Simulation summary

At the GW (G0W0 from r²SCAN) level, Ruddlesden-Popper SnBa₂O₄ (space group I4/mmm) (start: r²SCAN) shows a theoretical E_gap of 4.8 eV.

At the r²SCANh level, hexagonal Ti₃Cd₂O₈ (space group P6₃mc) shows a theoretical E_gap of 3.6 eV.

At the HSE06 level, rhombohedral SmRbS₂ (space group R-3m) (remark: 4f levels left out) shows a theoretical E_gap of 3.2 eV.

At the optB86b-vdW level, orthorhombic Ga₃Ba₄Si (space group Pmm2) shows a theoretical E_gap of 0.0 eV.

At the DD-r²SCANH with spin-orbit coupling level, Mg2Cd2TeSe3 (space group C2) shows a theoretical E_gap of 2.8 eV.

At the HSE06 level, Rb2ZnBr4 (space group Pnma) shows a theoretical E_gap of 4.9 eV.

According to r2SCAN, rhombohedral Rh₃S₈ (space group R-3) has a theoretical E_gap of 0.0 eV.

At the HSE06 level, K2NiP2 (space group Cmcm) shows a theoretical E_gap of 1.9 eV.